Relaxed structures from a DFT study of B at the coincidence interface of Rh(111) with β-Si3N4(0001)

They can include metastable forms and reference structures, such as a clean host or a free molecule. Learned potentials proposed many of the starting structures, and made any amorphous part.

A periodic cell (BN96Rh125Si72), relaxed in r2SCAN with the first 67 atoms held:
294
Lattice="13.4368 0 0 -6.7184 11.6366 0 0 0 22.7301" pbc="T T T"
Rh 10.272 2.327 1.402
Rh 6.217 4.758 1.366
Rh -0.51 6.887 1.366
Rh 3.595 9.337 1.402
Rh -5.709 11.634 1.366
Rh -0.433 11.614 1.402
Rh -0.466 2.345 1.535
Rh 4.921 2.306 1.535
Rh 8.904 4.659 1.485
Rh 2.261 6.991 1.535
Rh -1.768 9.264 1.485
Rh 6.298 9.356 1.485
Rh 11.728 0.051 1.618
Rh 7.529 2.377 1.618
Rh 0.896 9.215 1.618
Rh 3.647 0.031 1.661
Rh 8.957 0.002 1.681
Rh 2.267 2.318 1.717
Rh -1.8 4.586 1.661
Rh 0.871 4.637 1.717
Rh 3.578 4.687 1.717
Rh -3.114 6.835 1.651
Rh 4.869 7.025 1.661
Rh 7.474 7.039 1.651
Rh -4.362 9.404 1.651
N 11.208 1.064 20.898
N 2.041 1.397 20.892
N 6.912 1.42 20.898
N 4.489 4.951 20.892
N 0.186 5.294 20.892
N 8.804 5.269 20.897
N -2.246 8.872 20.897
N 6.876 9.138 20.897
N 2.033 9.158 20.898
Si 5.164 1.6 20.961
Si -1.199 2.488 20.961
Si 9.484 3.67 20.998
Si -1.53 5.523 21.014
Si 5.545 6.323 21.014
Si 2.751 7.554 20.961
Si 5.152 9.348 20.998
Si -1.201 10.26 20.998
Si -4.018 11.432 21.014
N -2.229 3.908 21.07
N 4.496 7.736 21.07
N -2.269 11.634 21.07
N 2.239 3.881 22.198
N 8.957 0.002 22.286
Si 10.708 0.246 22.33
Si 7.87 1.396 22.33
Si 1.521 2.25 22.301
N -0.155 2.424 22.279
N 4.697 2.535 22.279
Si 4.01 4.075 22.301
Si 1.185 5.318 22.301
N 2.175 6.682 22.279
N -4.48 7.76 22.282
Si 1.574 10 22.33
N 9.006 2.753 22.417
Si 8.342 6.039 22.371
N 6.59 6.101 22.415
N -1.86 6.539 22.415
Si -2.683 8.087 22.371
Si 7.775 9.152 22.371
N 4.597 10.22 22.417
N -0.169 10.305 22.417
N -4.733 10.638 22.415
Rh 6.284 1.537 3.69
Rh 11.616 1.55 3.687
Rh 8.923 6.182 3.744
Rh -3.106 8.52 3.74
Rh 2.252 8.554 3.687
Rh 7.603 8.571 3.744
Rh 0.877 1.533 3.759
Rh 3.627 1.557 3.821
Rh 8.956 1.565 3.791
Rh -0.471 3.837 3.824
Rh 4.947 3.88 3.764
Rh 7.6 3.889 3.803
Rh 10.295 3.856 3.797
Rh -1.782 6.19 3.784
Rh 0.883 6.223 3.758
Rh 3.558 6.244 3.825
Rh 6.251 6.202 3.793
Rh -0.449 8.517 3.791
Rh 4.908 8.547 3.795
Rh -4.482 10.886 3.78
Rh -1.772 10.875 3.784
Rh 0.889 10.858 3.784
Rh 3.591 10.855 3.799
Rh 6.281 10.864 3.809
Rh 2.237 3.877 3.874
Rh 2.213 0.799 5.943
Rh 7.625 0.796 5.945
Rh -0.44 5.434 5.949
Rh -1.789 7.756 5.939
Rh 8.953 7.76 5.871
Rh -3.164 10.092 5.915
Rh -0.433 10.095 5.932
Rh 2.228 10.082 5.949
Rh 4.95 0.789 5.978
Rh 10.308 0.761 5.95
Rh 12.969 0.78 5.978
Rh 0.868 3.106 6.013
Rh 3.588 3.085 6.013
Rh 6.273 3.09 5.978
Rh 8.963 3.112 5.987
Rh 11.636 3.063 5.978
Rh 2.247 5.446 6.01
Rh 4.92 5.41 5.952
Rh 7.603 5.425 5.965
Rh 10.3 5.422 5.953
Rh 0.899 7.768 5.974
Rh 3.563 7.772 5.982
Rh 6.269 7.763 5.958
Rh -5.828 10.095 5.966
Rh 4.931 10.075 5.987
Rh -1.818 9.5 8.042
Rh 0.873 0.008 8.138
Rh 3.529 0.058 8.094
Rh 6.289 0.062 8.149
Rh -1.757 4.624 8.085
Rh 6.268 4.626 8.132
Rh 4.915 6.941 8.092
Rh -3.224 6.978 8.09
Rh -0.399 6.987 8.116
Rh 7.638 7.01 8.133
Rh -4.498 9.279 8.119
Rh 2.241 11.632 8.13
Rh 2.217 2.332 8.167
Rh 10.33 2.294 8.154
Rh 7.648 2.369 8.184
Rh 3.585 4.644 8.16
Rh 0.894 4.666 8.172
Rh 8.992 4.663 8.185
Rh 0.857 9.331 8.163
Rh 3.551 9.284 8.15
Rh 6.26 9.269 8.178
Rh 4.943 11.581 8.189
Rh -0.433 2.316 8.274
Rh 4.92 2.351 8.27
Rh 2.23 6.966 8.273
B -1.845 7.985 9.302
Rh -1.834 6.142 10.216
Rh 6.324 6.188 10.184
Rh -4.513 10.798 10.19
Rh 8.994 1.523 10.319
Rh 10.452 3.8 10.309
Rh 2.241 3.863 10.298
Rh 4.81 8.398 10.297
Rh 3.566 10.8 10.326
Rh 0.861 10.88 10.318
Rh -1.841 11.018 10.295
Rh 11.628 1.391 10.366
Rh 6.401 1.602 10.361
Rh 7.676 3.887 10.437
Rh 2.117 8.594 10.35
Rh 6.258 10.775 10.44
Rh 0.925 1.456 10.516
Rh 3.543 1.688 10.502
Rh -0.305 3.817 10.52
Rh 4.98 3.927 10.528
Rh 3.48 6.084 10.52
Rh 0.842 6.177 10.549
Rh 8.952 6.184 10.47
Rh 7.582 8.487 10.467
Rh -0.456 8.541 10.668
Rh -3.217 8.563 10.679
N 2.067 1.364 12.285
Si 9.305 3.698 12.338
N 4.49 4.993 12.284
N 0.143 5.261 12.308
N 8.648 5.285 12.309
Si 5.597 6.345 12.319
N 6.967 9.258 12.299
Si 5.259 9.478 12.33
Si -4.025 11.373 12.323
N 11.25 1.195 12.393
N 6.768 1.378 12.393
Si 5.079 1.586 12.364
Si -1.187 2.568 12.373
N 11.078 3.932 12.403
Si -1.578 5.539 12.363
Si 2.814 7.492 12.37
N 4.586 7.821 12.385
N -2.17 8.766 12.392
N 2.119 9.045 12.393
Si -1.135 10.145 12.369
N -2.246 11.529 12.391
N 8.959 -0.001 13.613
N 2.238 3.875 13.601
Si 10.7 0.239 13.678
Si 7.875 1.385 13.679
Si 1.556 2.276 13.684
Si 3.962 4.093 13.686
Si 1.194 5.262 13.697
Si 8.232 6.169 13.726
N 8.955 7.759 13.692
Si 7.939 9.181 13.723
Si 1.579 10.008 13.684
N -0.174 2.507 13.779
N 4.631 2.481 13.777
N 8.875 2.828 13.76
N -2.038 6.349 13.814
N 6.513 6.346 13.787
N 2.259 6.648 13.781
Si -2.746 7.926 13.772
N -0.166 10.182 13.786
N 4.727 10.286 13.756
N -4.483 10.58 13.791
N 4.487 0.001 15.166
N 11.198 1.041 15.17
N 2.008 1.417 15.157
N 6.932 1.42 15.172
Si 5.191 1.615 15.188
Si -1.2 2.452 15.191
Si 9.432 3.684 15.183
N 11.189 3.868 15.167
N 4.484 4.912 15.157
N 0.222 5.307 15.168
N 8.722 5.295 15.173
Si -1.529 5.473 15.219
Si 5.506 6.345 15.199
Si 2.725 7.568 15.191
N 4.473 7.768 15.16
N -2.228 8.791 15.203
N 2.022 9.173 15.174
N 6.94 9.192 15.171
Si 5.19 9.38 15.181
Si -1.191 10.214 15.201
Si -3.981 11.453 15.201
N 8.957 0.001 16.593
Si 10.703 0.193 16.601
Si 7.916 1.416 16.601
Si 1.53 2.269 16.599
N -0.221 2.442 16.626
N 4.713 2.468 16.625
N 8.94 2.849 16.63
N 2.24 3.879 16.587
Si 3.988 4.071 16.6
Si 1.2 5.298 16.606
Si 8.246 6.148 16.615
N 6.493 6.325 16.637
N 2.225 6.727 16.628
N 8.957 7.757 16.617
Si -2.732 7.947 16.634
Si 7.917 9.177 16.614
Si 1.534 10.029 16.605
N -0.218 10.201 16.643
N 4.714 10.226 16.628
N -4.492 10.608 16.64
N -2.008 6.341 16.652
N 11.211 1.027 18.047
N 2.001 1.409 18.044
N 6.941 1.439 18.048
N 4.498 4.91 18.044
N 0.218 5.32 18.049
N 2.003 9.172 18.05
N 4.476 -0.001 18.092
Si 5.188 1.609 18.065
Si -1.202 2.459 18.066
Si 9.449 3.686 18.077
N -2.241 3.88 18.093
N 8.721 5.288 18.055
Si -1.533 5.49 18.098
Si 5.522 6.34 18.089
Si 2.732 7.569 18.066
N 4.481 7.758 18.09
N -2.223 8.791 18.067
N 6.935 9.197 18.054
Si 5.184 9.368 18.076
Si -1.2 10.222 18.085
Si -3.991 11.442 18.09
N 8.957 0.002 19.509
Si 10.706 0.184 19.482
Si 7.924 1.424 19.482
Si 1.524 2.269 19.478
N -0.225 2.452 19.496
N 4.708 2.46 19.495
N 8.961 2.843 19.526
N 2.24 3.88 19.493
Si 3.992 4.066 19.478
Si 1.203 5.305 19.481
Si 8.256 6.145 19.495
N 6.508 6.319 19.534
N -2.01 6.357 19.539
N 2.235 6.728 19.497
N 8.956 7.758 19.518
Si -2.735 7.958 19.502
Si 7.909 9.171 19.495
Si 1.524 10.033 19.483
N -0.223 10.222 19.53
N 4.698 10.213 19.525
N -4.503 10.599 19.535

A periodic cell (BN96Rh125Si72), relaxed in r2SCAN with the first 67 atoms held:
294
Lattice="13.4368 0 0 -6.7184 11.6366 0 0 0 22.7301" pbc="T T T"
Rh 10.272 2.327 1.402
Rh 6.217 4.758 1.366
Rh -0.51 6.887 1.366
Rh 3.595 9.337 1.402
Rh -5.709 11.634 1.366
Rh -0.433 11.614 1.402
Rh -0.466 2.345 1.535
Rh 4.921 2.306 1.535
Rh 8.904 4.659 1.485
Rh 2.261 6.991 1.535
Rh -1.768 9.264 1.485
Rh 6.298 9.356 1.485
Rh 11.728 0.051 1.618
Rh 7.529 2.377 1.618
Rh 0.896 9.215 1.618
Rh 3.647 0.031 1.661
Rh 8.957 0.002 1.681
Rh 2.267 2.318 1.717
Rh -1.8 4.586 1.661
Rh 0.871 4.637 1.717
Rh 3.578 4.687 1.717
Rh -3.114 6.835 1.651
Rh 4.869 7.025 1.661
Rh 7.474 7.039 1.651
Rh -4.362 9.404 1.651
N 11.208 1.064 20.898
N 2.041 1.397 20.892
N 6.912 1.42 20.898
N 4.489 4.951 20.892
N 0.186 5.294 20.892
N 8.804 5.269 20.897
N -2.246 8.872 20.897
N 6.876 9.138 20.897
N 2.033 9.158 20.898
Si 5.164 1.6 20.961
Si -1.199 2.488 20.961
Si 9.484 3.67 20.998
Si -1.53 5.523 21.014
Si 5.545 6.323 21.014
Si 2.751 7.554 20.961
Si 5.152 9.348 20.998
Si -1.201 10.26 20.998
Si -4.018 11.432 21.014
N -2.229 3.908 21.07
N 4.496 7.736 21.07
N -2.269 11.634 21.07
N 2.239 3.881 22.198
N 8.957 0.002 22.286
Si 10.708 0.246 22.33
Si 7.87 1.396 22.33
Si 1.521 2.25 22.301
N -0.155 2.424 22.279
N 4.697 2.535 22.279
Si 4.01 4.075 22.301
Si 1.185 5.318 22.301
N 2.175 6.682 22.279
N -4.48 7.76 22.282
Si 1.574 10 22.33
N 9.006 2.753 22.417
Si 8.342 6.039 22.371
N 6.59 6.101 22.415
N -1.86 6.539 22.415
Si -2.683 8.087 22.371
Si 7.775 9.152 22.371
N 4.597 10.22 22.417
N -0.169 10.305 22.417
N -4.733 10.638 22.415
Rh 6.276 1.535 3.684
Rh 11.611 1.556 3.682
Rh 8.921 6.19 3.748
Rh -3.108 8.521 3.749
Rh 2.242 8.56 3.688
Rh 7.601 8.572 3.749
Rh 0.869 1.529 3.764
Rh 3.623 1.552 3.825
Rh 8.948 1.571 3.786
Rh -0.478 3.843 3.824
Rh 4.939 3.879 3.761
Rh 7.595 3.893 3.797
Rh 10.289 3.864 3.8
Rh -1.787 6.199 3.793
Rh 0.873 6.235 3.766
Rh 6.245 6.204 3.788
Rh 3.55 6.253 3.824
Rh -0.458 8.529 3.814
Rh 4.904 8.554 3.784
Rh -4.481 10.877 3.791
Rh -1.78 10.866 3.804
Rh 0.873 10.858 3.792
Rh 3.584 10.861 3.8
Rh 6.273 10.859 3.805
Rh 2.227 3.879 3.873
Rh 2.209 0.793 5.946
Rh 7.583 0.797 5.927
Rh 10.307 0.773 5.932
Rh 4.912 5.412 5.944
Rh 8.945 7.763 5.88
Rh 2.21 10.086 5.941
Rh 4.931 0.795 5.986
Rh 12.966 0.79 5.965
Rh 0.859 3.107 6.015
Rh 3.574 3.089 6.006
Rh 6.258 3.099 5.969
Rh 8.952 3.117 5.979
Rh 11.628 3.083 5.987
Rh -0.442 5.44 5.951
Rh 2.237 5.446 6.005
Rh 7.592 5.432 5.96
Rh 10.284 5.438 5.962
Rh -1.794 7.755 5.971
Rh 0.893 7.775 5.999
Rh 3.537 7.767 5.967
Rh 6.258 7.767 5.953
Rh -3.147 10.081 5.965
Rh -0.468 10.098 6.009
Rh 4.914 10.082 5.981
Rh 7.605 10.098 5.963
Rh 0.853 0.011 8.126
Rh 3.525 0.03 8.093
Rh 8.94 0.089 8.088
Rh 6.257 4.636 8.125
Rh -1.769 4.667 8.099
Rh 4.895 6.949 8.09
Rh -3.196 7.006 8.126
Rh 7.635 7.011 8.119
Rh -4.5 9.268 8.132
Rh 3.588 9.28 8.129
Rh 6.232 0.051 8.16
Rh 2.208 2.324 8.163
Rh 10.315 2.308 8.156
Rh 7.622 2.378 8.167
Rh 0.882 4.663 8.153
Rh 3.573 4.651 8.16
Rh 8.976 4.675 8.173
Rh -0.451 7.003 8.157
Rh -1.842 9.335 8.185
Rh 0.799 9.324 8.222
Rh 6.243 9.28 8.171
Rh 4.932 11.598 8.165
Rh -0.452 2.318 8.272
Rh 4.895 2.353 8.265
Rh 2.213 6.957 8.281
B 2.279 10.267 9.462
Rh -1.864 6.243 10.188
Rh 6.326 6.203 10.173
Rh -4.569 10.803 10.19
Rh 8.957 1.565 10.319
Rh 10.448 3.821 10.293
Rh 2.209 3.865 10.293
Rh 4.82 8.378 10.293
Rh -1.919 11.019 10.274
Rh 11.549 1.346 10.358
Rh 6.327 1.691 10.352
Rh 7.665 3.927 10.439
Rh 6.219 10.782 10.373
Rh 0.902 1.461 10.528
Rh 3.522 1.712 10.522
Rh -0.333 3.795 10.481
Rh 4.952 3.964 10.495
Rh 3.429 6.097 10.523
Rh 0.766 6.159 10.469
Rh 8.966 6.209 10.454
Rh -0.629 8.518 10.521
Rh 1.984 8.468 10.491
Rh 7.565 8.51 10.485
Rh -3.205 8.568 10.465
Rh 0.719 11.004 10.663
Rh 3.503 10.741 11.013
N 6.827 1.168 12.345
N 2.096 1.359 12.28
Si -1.166 2.535 12.35
Si 9.315 3.694 12.319
N 4.511 5.005 12.276
N 0.157 5.266 12.278
N 8.667 5.286 12.293
Si -1.567 5.522 12.311
Si 5.641 6.338 12.317
N -2.103 8.707 12.259
N 6.982 9.253 12.316
Si -1.065 10.111 12.327
Si -4.018 11.353 12.316
N 11.266 1.159 12.414
Si 5.111 1.499 12.35
N 11.094 3.91 12.378
Si 2.919 7.532 12.402
N 4.66 7.823 12.395
N 2.339 9.188 12.41
Si 5.28 9.497 12.354
N -2.234 11.462 12.381
N 2.268 3.88 13.583
N 8.999 0.004 13.686
Si 10.743 0.231 13.73
Si 7.905 1.367 13.681
Si 1.577 2.277 13.675
N 4.704 2.461 13.738
N 8.868 2.831 13.743
Si 4.001 4.075 13.661
Si 1.216 5.277 13.665
Si 8.268 6.17 13.716
N -4.441 7.758 13.66
Si -2.699 7.918 13.693
Si 7.964 9.167 13.724
Si 1.613 10.026 13.734
N -0.157 2.498 13.767
N -2.017 6.333 13.773
N 6.547 6.334 13.789
N 2.259 6.697 13.765
N -0.134 10.115 13.783
N 4.785 10.292 13.811
N -4.468 10.572 13.791
N -2.231 3.865 15.149
N 4.508 4.898 15.14
N 0.246 5.309 15.143
N 11.223 1.05 15.2
N 2.035 1.419 15.15
N 6.955 1.406 15.165
Si 5.216 1.602 15.179
Si -1.177 2.458 15.188
Si 9.447 3.682 15.172
N 8.748 5.295 15.166
Si -1.51 5.472 15.188
Si 5.531 6.332 15.193
Si 2.748 7.569 15.204
N 4.496 7.757 15.167
N -2.209 8.775 15.155
N 2.051 9.174 15.201
N 6.971 9.168 15.18
Si 5.227 9.368 15.208
Si -1.171 10.191 15.188
Si -3.96 11.448 15.196
N -2.206 11.626 15.153
Si 10.723 0.189 16.618
Si 7.934 1.412 16.602
Si 1.548 2.267 16.595
N -0.202 2.449 16.625
N 4.728 2.461 16.61
N 8.952 2.849 16.622
N 2.256 3.877 16.577
Si 4.004 4.066 16.588
Si 1.213 5.293 16.595
Si 8.264 6.144 16.61
N -1.987 6.337 16.628
N 6.51 6.314 16.636
N 2.241 6.721 16.629
N -4.46 7.751 16.609
Si -2.714 7.94 16.602
Si 7.941 9.17 16.619
Si 1.548 10.028 16.623
N -0.206 10.192 16.638
N 4.735 10.222 16.645
N -4.473 10.606 16.637
N 2.256 11.634 16.61
N 2.011 1.408 18.043
N 6.95 1.439 18.044
N 4.508 4.904 18.036
N 0.228 5.318 18.038
N -2.214 8.785 18.047
N 11.225 1.028 18.057
Si 5.197 1.607 18.059
Si -1.189 2.462 18.064
Si 9.46 3.685 18.073
N -2.231 3.879 18.084
N 8.733 5.287 18.053
Si -1.523 5.491 18.084
Si 5.534 6.334 18.086
Si 2.743 7.564 18.071
N 4.492 7.753 18.093
N 2.012 9.167 18.061
N 6.95 9.19 18.056
Si 5.199 9.362 18.087
Si -1.193 10.218 18.079
Si -3.981 11.441 18.09
N -2.232 11.634 18.087
N 8.961 0.001 19.512
Si 10.71 0.183 19.486
Si 7.928 1.424 19.483
Si 1.529 2.269 19.477
N -0.219 2.454 19.497
N 4.713 2.458 19.49
N 8.966 2.843 19.523
N 2.244 3.879 19.487
Si 3.997 4.066 19.474
Si 1.204 5.302 19.478
Si 8.263 6.144 19.493
N 6.513 6.316 19.534
N -2.002 6.356 19.529
N 2.24 6.724 19.497
N -4.473 7.757 19.516
Si -2.727 7.958 19.491
Si 7.917 9.169 19.499
Si 1.526 10.032 19.487
N -0.221 10.22 19.528
N 4.703 10.212 19.528
N -4.497 10.599 19.534

A periodic cell (BN96Rh125Si72), relaxed in r2SCAN with the first 67 atoms held:
294
Lattice="13.4368 0 0 -6.7184 11.6366 0 0 0 22.7301" pbc="T T T"
Rh 10.272 2.327 1.402
Rh 6.217 4.758 1.366
Rh -0.51 6.887 1.366
Rh 3.595 9.337 1.402
Rh -5.709 11.634 1.366
Rh -0.433 11.614 1.402
Rh -0.466 2.345 1.535
Rh 4.921 2.306 1.535
Rh 8.904 4.659 1.485
Rh 2.261 6.991 1.535
Rh -1.768 9.264 1.485
Rh 6.298 9.356 1.485
Rh 11.728 0.051 1.618
Rh 7.529 2.377 1.618
Rh 0.896 9.215 1.618
Rh 3.647 0.031 1.661
Rh 8.957 0.002 1.681
Rh 2.267 2.318 1.717
Rh -1.8 4.586 1.661
Rh 0.871 4.637 1.717
Rh 3.578 4.687 1.717
Rh -3.114 6.835 1.651
Rh 4.869 7.025 1.661
Rh 7.474 7.039 1.651
Rh -4.362 9.404 1.651
N 11.208 1.064 20.898
N 2.041 1.397 20.892
N 6.912 1.42 20.898
N 4.489 4.951 20.892
N 0.186 5.294 20.892
N 8.804 5.269 20.897
N -2.246 8.872 20.897
N 6.876 9.138 20.897
N 2.033 9.158 20.898
Si 5.164 1.6 20.961
Si -1.199 2.488 20.961
Si 9.484 3.67 20.998
Si -1.53 5.523 21.014
Si 5.545 6.323 21.014
Si 2.751 7.554 20.961
Si 5.152 9.348 20.998
Si -1.201 10.26 20.998
Si -4.018 11.432 21.014
N -2.229 3.908 21.07
N 4.496 7.736 21.07
N -2.269 11.634 21.07
N 2.239 3.881 22.198
N 8.957 0.002 22.286
Si 10.708 0.246 22.33
Si 7.87 1.396 22.33
Si 1.521 2.25 22.301
N -0.155 2.424 22.279
N 4.697 2.535 22.279
Si 4.01 4.075 22.301
Si 1.185 5.318 22.301
N 2.175 6.682 22.279
N -4.48 7.76 22.282
Si 1.574 10 22.33
N 9.006 2.753 22.417
Si 8.342 6.039 22.371
N 6.59 6.101 22.415
N -1.86 6.539 22.415
Si -2.683 8.087 22.371
Si 7.775 9.152 22.371
N 4.597 10.22 22.417
N -0.169 10.305 22.417
N -4.733 10.638 22.415
Rh 6.29 1.525 3.683
Rh 11.625 1.547 3.687
Rh 4.951 3.88 3.747
Rh -3.1 8.516 3.749
Rh 2.256 8.547 3.68
Rh 0.887 1.525 3.762
Rh 3.632 1.548 3.823
Rh 8.964 1.56 3.795
Rh -0.467 3.832 3.82
Rh 7.613 3.89 3.795
Rh 10.299 3.858 3.791
Rh -1.779 6.19 3.792
Rh 0.888 6.22 3.758
Rh 3.562 6.242 3.821
Rh 6.259 6.203 3.793
Rh 8.931 6.183 3.75
Rh -0.449 8.514 3.8
Rh 4.918 8.544 3.795
Rh 7.616 8.569 3.751
Rh -4.47 10.874 3.792
Rh -1.768 10.862 3.799
Rh 0.89 10.85 3.789
Rh 3.602 10.851 3.793
Rh 6.287 10.86 3.808
Rh 2.246 3.867 3.874
Rh 7.626 0.782 5.932
Rh 10.319 0.755 5.95
Rh 6.25 3.093 5.916
Rh 4.923 5.406 5.946
Rh -4.473 7.75 5.884
Rh 2.231 10.046 5.913
Rh 2.233 0.78 5.951
Rh 4.967 0.778 5.984
Rh 12.982 0.772 5.984
Rh 0.882 3.096 6.012
Rh 3.598 3.071 6.021
Rh 8.976 3.111 5.976
Rh 11.66 3.074 5.955
Rh -0.425 5.43 5.951
Rh 2.256 5.435 6.004
Rh 7.609 5.416 5.967
Rh 10.301 5.422 5.964
Rh -1.778 7.745 5.966
Rh 0.911 7.75 5.966
Rh 3.574 7.757 5.983
Rh 6.283 7.754 5.961
Rh -5.81 10.088 5.969
Rh -3.123 10.075 5.964
Rh -0.448 10.079 5.981
Rh 4.938 10.068 5.989
Rh 3.578 0.023 8.097
Rh 7.613 2.399 8.123
Rh -1.752 4.639 8.097
Rh 6.264 4.621 8.126
Rh 4.931 6.925 8.097
Rh -3.163 6.994 8.136
Rh -0.422 6.982 8.129
Rh 7.66 6.993 8.129
Rh -4.462 9.252 8.129
Rh 3.562 9.273 8.136
Rh -5.829 11.63 8.141
Rh 2.275 11.611 8.129
Rh 6.299 0.019 8.159
Rh 2.236 2.313 8.161
Rh 10.341 2.294 8.161
Rh 3.599 4.631 8.162
Rh 0.908 4.652 8.161
Rh 9.005 4.667 8.185
Rh -1.804 9.326 8.176
Rh 0.868 9.298 8.152
Rh 6.283 9.255 8.172
Rh 4.973 11.559 8.203
Rh -0.427 2.312 8.268
Rh 4.946 2.328 8.28
Rh 2.24 6.948 8.263
B 8.816 1.528 9.48
Rh -1.812 6.245 10.181
Rh 6.357 6.164 10.193
Rh -4.472 10.794 10.18
Rh 10.472 3.816 10.309
Rh 2.259 3.862 10.292
Rh 4.837 8.369 10.282
Rh 2.141 8.565 10.344
Rh 3.634 10.746 10.34
Rh 0.93 10.842 10.298
Rh -1.793 11.028 10.297
Rh 11.732 1.369 10.384
Rh 6.614 1.577 10.405
Rh -0.478 8.568 10.39
Rh 0.952 1.459 10.498
Rh 3.564 1.68 10.484
Rh -0.283 3.82 10.512
Rh 5.007 3.904 10.535
Rh 7.722 3.934 10.502
Rh 3.486 6.068 10.525
Rh 0.821 6.197 10.505
Rh 9.015 6.202 10.462
Rh 7.617 8.476 10.457
Rh -3.125 8.552 10.473
Rh 6.331 10.739 10.486
Rh 9.202 1.393 11.357
N 2.067 1.364 12.278
Si 5.076 1.612 12.345
Si -1.228 2.611 12.349
N 4.479 4.995 12.28
N 8.603 5.241 12.284
N 0.127 5.277 12.281
Si -1.594 5.573 12.322
Si 5.588 6.347 12.311
N -2.221 8.75 12.317
N 6.951 9.309 12.264
Si 5.228 9.502 12.311
Si -1.157 10.093 12.323
Si -4.007 11.379 12.312
N 11.081 1.264 12.391
Si 9.306 3.66 12.396
N 11.059 3.971 12.405
Si 2.821 7.511 12.361
N 4.593 7.832 12.381
N 2.159 9.084 12.384
N -2.226 11.534 12.374
N 6.764 1.449 12.453
N 8.931 0.036 13.624
N 2.211 3.882 13.589
Si 10.684 0.24 13.728
Si 1.534 2.275 13.667
N -0.216 2.466 13.75
Si 3.94 4.097 13.683
Si 1.178 5.28 13.673
Si 8.213 6.159 13.709
N 8.927 7.755 13.656
Si -2.772 7.938 13.723
Si 7.926 9.191 13.695
Si 1.556 10.011 13.666
N -0.187 10.159 13.749
Si 7.837 1.437 13.759
N 4.606 2.485 13.778
N 6.498 6.343 13.784
N -2.052 6.364 13.791
N 2.245 6.667 13.764
N 4.727 10.312 13.757
N -4.484 10.582 13.775
N 8.842 2.867 13.86
N 1.987 1.422 15.145
N 0.211 5.317 15.148
N 4.471 0.004 15.155
N 11.185 1.052 15.189
N 6.899 1.428 15.221
Si 5.157 1.621 15.194
Si -1.214 2.466 15.19
Si 9.427 3.718 15.237
N 11.184 3.884 15.178
N 4.465 4.921 15.155
N 8.72 5.322 15.178
Si -1.539 5.493 15.2
Si 5.493 6.35 15.195
Si 2.713 7.582 15.18
N 4.462 7.781 15.152
N -2.25 8.796 15.17
N 2.013 9.193 15.162
N 6.933 9.203 15.154
Si 5.187 9.389 15.179
Si -1.208 10.214 15.175
Si -3.997 11.458 15.189
N 8.945 0.011 16.593
Si 10.693 0.198 16.618
Si 7.904 1.43 16.631
Si 1.521 2.275 16.593
N -0.23 2.45 16.62
N 4.688 2.473 16.632
N 2.226 3.887 16.579
Si 3.973 4.08 16.6
Si 1.189 5.307 16.592
Si 8.236 6.168 16.616
N 6.482 6.333 16.634
N -2.013 6.353 16.64
N 2.213 6.739 16.616
N 8.947 7.773 16.61
Si -2.741 7.958 16.614
Si 7.909 9.188 16.603
Si 1.519 10.037 16.598
N -0.233 10.203 16.622
N 4.707 10.234 16.628
N -4.504 10.619 16.631
N 8.931 2.861 16.665
N 1.994 1.414 18.038
N 4.489 4.915 18.043
N 0.213 5.328 18.04
N 1.994 9.179 18.042
N 6.93 9.202 18.048
N 4.469 0.003 18.086
N 11.207 1.033 18.054
N 6.929 1.444 18.066
Si 5.175 1.614 18.069
Si -1.207 2.469 18.066
Si 9.445 3.7 18.098
N -2.246 3.89 18.097
N 8.717 5.302 18.055
Si -1.538 5.502 18.09
Si 5.514 6.345 18.089
Si 2.723 7.575 18.06
N 4.472 7.763 18.086
N -2.231 8.796 18.055
Si 5.179 9.37 18.076
Si -1.207 10.226 18.075
Si -3.999 11.448 18.084
N 8.955 0.004 19.508
Si 10.704 0.185 19.487
Si 7.922 1.426 19.49
Si 1.522 2.271 19.477
N -0.227 2.455 19.494
N 4.7 2.462 19.499
N 8.958 2.846 19.535
N 2.235 3.883 19.488
Si 3.987 4.07 19.479
Si 1.198 5.308 19.476
Si 8.254 6.152 19.498
N 6.504 6.323 19.532
N -2.011 6.363 19.536
N 2.231 6.732 19.492
N -4.484 7.764 19.516
Si -2.737 7.963 19.496
Si 7.906 9.176 19.491
Si 1.52 10.034 19.482
N -0.228 10.223 19.522
N 4.695 10.214 19.525
N -4.507 10.604 19.531
